First-principles data

compound & space group & theory & shear modulus (Hill average) [GPa] & Young's modulus (Hill average) [GPa] & elastic constant C11 [GPa] & elastic constant C12 [GPa] & elastic constant C44 [GPa] & experiment \\
\hline
CsCl-type CsI & Pm$\bar{3}$m & AM05 & 7.30 & 18.10 & 24.43 & 5.21 & 6.06 & shear modulus 7.37 GPa (CsCl type, 286 K, Hill average of single-crystal elastic constants, ultrasonic pulse), Young's modulus 18 GPa (cubic, polycrystal, 293 K), C11 24.6 GPa (B2, single crystal, 298 K), C12 6.6 GPa (293 K), C44 6.2 GPa (single crystal, 293 K, ultrasonic) \\